Calculations on a (001)-oriented surface of Al2BaSe4 (Cccm) (terminated by a half layer of Ba, with Se beneath) with r2SCAN+rVV10 yield an empty surface states below conduction bottom of 0.30 eV and a tensile surface stress averaged over directions of -0.1 N/m.

Calculations on a (100)-oriented surface of chondrodite (Mg5Si2O8F2) (Mg-terminated, with F beneath) with r2SCAN yield an empty surface states below conduction bottom of 0.74 eV and a tensile surface stress averaged over directions of 0.1 N/m.

Calculations on a (10-10)-oriented surface of BeLiSb (P63mc) (terminated by a half layer of Li, with BeSb beneath) with r2SCAN yield an empty surface states below conduction bottom of 0.43 eV and a tensile surface stress averaged over directions of -0.4 N/m.

With r2SCAN+U, we obtain for a (001)-oriented surface of beta-CoB4O7 (terminated by a half layer of O, with a half layer of B, a half layer of O and CoB2O3 beneath) an empty surface states below conduction bottom of 0.25 eV and a tensile surface stress averaged over directions of -1.1 N/m.

Calculations on a (01-12)-oriented surface of VSiF6 (R-3) (F-terminated, with 2 F beneath) with r2SCAN+U yield an empty surface states below conduction bottom of 1.05 eV and a tensile surface stress averaged over directions of 0.4 N/m.

Calculations on a (001)-oriented surface of Al2CaSe2S2 (Cccm) (terminated by a half layer of Ca, with Se beneath) with r2SCAN yield an empty surface states below conduction bottom of 0.32 eV and a tensile surface stress averaged over directions of -0.1 N/m.

Calculations on the (100) surface of Bi2SiO5 (Cmc21) (ending in half a plane of O over Bi) with r2SCAN yield an empty surface states below conduction bottom of 1.07 eV and a tensile surface stress averaged over directions of 0.2 N/m.

Calculations on a (100)-oriented surface of SnSr4Se5 (I4) (terminated by a half layer of SnSe, with SrSe beneath) with r2SCAN+rVV10 yield an empty surface states below conduction bottom of 0.14 eV and a tensile surface stress averaged over directions of 0.4 N/m.

Calculations on a (100)-oriented surface of cotunnite-type PbBr2 (Pnma) (Br-terminated, with Pb and Br beneath) with r2SCAN+rVV10 yield an empty surface states below conduction bottom of 0.26 eV and a tensile surface stress averaged over directions of 0.8 N/m.

Calculations on the (111) surface of Bi2CoMnO6 (C2/c) (ending in O (out of Bi2O2) over Bi2O (out of Bi2O2) and O) with r2SCAN+U yield an empty surface states below conduction bottom of 0.18 eV and a tensile surface stress averaged over directions of 1.2 N/m.

With r2SCAN+rVV10, we obtain for a (100)-oriented surface of K3OCl (Pnma) (terminated by 2 K, with Cl beneath) (remark: The ionisation energy lies outside the usual range, so it may be wrong) an empty surface states below conduction bottom of 0.74 eV and a tensile surface stress averaged over directions of 0.3 N/m.

Calculations on the (011) surface of Sr2InIrO6 (P21/c) (ending in half a plane of In over O) with r2SCAN yield an empty surface states below conduction bottom of 0.10 eV and a tensile surface stress averaged over directions of 0.8 N/m.

Calculations on a (10-1)-oriented surface of Fe2B2O5 (P-1) (O-terminated, with Fe, B and 2 O beneath) with r2SCAN+U yield an empty surface states below conduction bottom of 0.18 eV and a tensile surface stress averaged over directions of -0.1 N/m.

With r2SCAN, we obtain for a (110)-oriented surface of Fe2Sr2LiN3 (C2/c) (FeN-terminated, with Sr beneath) an empty surface states below conduction bottom of 0.16 eV and a tensile surface stress averaged over directions of 0.1 N/m.

With r2SCAN, we obtain for a (112)-oriented surface of Co3Rb2S4 (Ibam) (terminated by a half layer of Co, with RbS beneath) an empty surface states below conduction bottom of 0.16 eV and a tensile surface stress averaged over directions of 0.2 N/m.

Calculations on a (001)-oriented surface of Pd3As2O8 (P-1) (O-terminated, with PdO beneath) with r2SCAN yield an empty surface states below conduction bottom of 0.33 eV and a tensile surface stress averaged over directions of 0.0 N/m.